Computed values

formula	symmetry	functional	remark	result
Sr2Ni4Sb3As	P-4m2	r²SCAN	-	EFG tensor eigenvalue V_zz for Sr 0.63 ×10²¹ V/m²; η_Q(Sr) 0.95; magnitude of C_Q(Sr) 4.64 MHz; highest Sr NQR frequency 0.713 MHz; EFG tensor eigenvalue V_zz for As -13.6 ×10²¹ V/m²; η_Q(As) 0.00
Na3Pa2NpSe6	C2/m	r2SCAN+rVV10	-	ω_p 0.67 eV; root mean square (RMS) electron velocity on the Fermi surface 1.10 ×10⁵ m/s; figure of merit ρ_0λ 140 ×10⁻¹⁶ Ω m²; lowest free-carrier plasma energy 0.36 eV; ħω_p (max) 0.91 eV; resistivity scaling figure of merit ρλ for the best axis 79.5 ×10⁻¹⁶ Ω m²
Ca2Bi4Sb	I4/mmm	r2SCAN+rVV10	-	intensity reflection coefficient at 450 nm 58 %; intensity reflection coefficient at 550 nm 76 %; intensity reflection coefficient at 633 nm 81 %; intensity reflection coefficient at 650 nm 81 %
Cu6MgOF11	P1	r²SCAN	-	theoretical VBM–CBM gap 0.00 eV
Mg2OsH6	Fm-3m	r²SCAN	-	dE_g/dP 16.7 meV/GPa; theoretical volume deformation potential of the band gap a_V -1.40 eV; theoretical a_V (lowest direct gap) -1.46 eV; bulk modulus under hydrostatic loading 83.8 GPa
lithium metatantalate	P-1	r²SCAN	-	Ta–O nearest-neighbor distance 1.92 Å; Li–O nearest-neighbor distance 2.05 Å
ScNi5P	P4/mmm	r²SCAN	-	shear modulus 75.7 GPa; elastic modulus 199 GPa; Poisson's ratio (μ) 0.32; density ρ 7.28 g/cm^3; bulk modulus under hydrostatic loading 179 GPa; universal anisotropy 0.19
LaAu	Cmcm	r²SCAN	-	theoretical VBM–CBM gap 0.00 eV
ordered InAs0.25P0.75	Amm2	HSE	-	theoretical direct band gap 1.11 eV; theoretical E_g (with SOC) 1.06 eV
Ca2SnBi4	I4/mmm	r2SCAN+rVV10	-	EFG tensor eigenvalue V_zz for Ca 0.84 ×10²¹ V/m²; η_Q(Ca) 0.66; magnitude of C_Q(Ca) 0.834 MHz; highest Ca NQR frequency 0.170 MHz; EFG tensor eigenvalue V_zz for Sn 11.4 ×10²¹ V/m²; η_Q(Sn) 0.00
Ca2RhCu3Ge4	P-4m2	r²SCAN	-	D(E_F) 0.43 per eV per atom
RaLa2CoS5	I4/mcm	r²SCAN	-	average electron effective mass 3.70 m_0
Ti3Se2	I4/mmm	r2SCAN+rVV10	-	average interband dielectric loss factor ε″ over the 800–2500 nm band 15
KScIn2Cl6	R-3	r2SCAN+rVV10	-	shear modulus 7.1 GPa; elastic modulus 18.5 GPa; Poisson's ratio (μ) 0.31; density ρ 3.00 g/cm^3; bulk modulus under hydrostatic loading 15.7 GPa; universal anisotropy 0.65
K4P4O12·2H2O	P-1	r²SCAN	-	stiffness matrix element C44 13.7 GPa; stiffness matrix element C55 13.3 GPa; stiffness matrix element C66 9.2 GPa; stiffness matrix element C14 1.6 GPa; stiffness matrix element C15 1.1 GPa; stiffness matrix element C16 0.4 GPa
CsInP2S7	C2	r2SCAN+rVV10	-	cesium 5p occupation number per atom 6.0; Cs 5p-band center vs. VBM (occupied states) -7.22 eV; indium 5s occupation number per atom 0.9; In 5s-band center vs. VBM (occupied states) -5.98 eV; indium 5p occupation number per atom 1.6; phosphorus 3p occupation number per atom 2.8
Mg8Ni	I4/mmm	r²SCAN	-	Ni 3d partial density of states at the Fermi level per eV per Ni atom 0.44
FeNi2Cu	Pmmm	r²SCAN	-	CIELAB lightness 83; redness (a*) -2; yellowness (b*) 0.00; C* 2
LaNiPdSnAs	P4/nmm	r²SCAN	-	Ni–As nearest-neighbor distance 2.42 Å; Ni–Sn nearest-neighbor distance 2.59 Å; Pd–Sn nearest-neighbor distance 2.68 Å; La–As nearest-neighbor distance 3.19 Å
CdThMo3O12	P63/m	HSE	-	theoretical VBM–CBM gap 5.21 eV
Zr3InN	Pmmm	r²SCAN	-	E_form -0.98 eV/atom
Cs3La2TbS6	C2/m	r2SCAN+rVV10 shifted to the HSE06 gap	4f levels left out	direct absorption edge (α = 1 μm⁻¹) 3.50 eV; theoretical optical absorption onset relative to E_g 0.28 eV; direct absorption edge (α = 10 μm⁻¹) 3.69 eV; α_direct at λ = 589 nm 0.00 per μm; limiting efficiency of a 0.5-micrometre-thick solar cell based on the direct absorption spectrum 1.2 %
C14H28MnN6O4S2	P-1	r2SCAN+rVV10	-	stiffness matrix element C44 11.6 GPa; stiffness matrix element C55 8.6 GPa; stiffness matrix element C66 10.9 GPa; stiffness matrix element C14 -3.3 GPa; stiffness matrix element C15 2.4 GPa; stiffness matrix element C16 8.1 GPa
K5LiO2S	P4/mmm	r2SCAN with spin–orbit coupling	-	energy separation of the spin-split valence bands 0.00 meV; valence-band spin-splitting coefficient α 0.00 eV Å; spin splitting Δ_CB 0.00 meV; linear spin-splitting coefficient of the conduction band 0.00 eV Å